Computed values

[r2SCAN-D4//ωB97X-D3(BJ)] reactant complex of the gas-phase reaction CoCp(CO) + Si(OOH)(OSiH3)3 → CoH(OOSi(OSiH3)3)Cp(CO), triplet; second reactant: a molecular model of a hydroperoxide; surface modeled: silica (remark: not checked against measurements): 298 K enthalpy referenced to the isolated reactants = -45.5 kJ/mol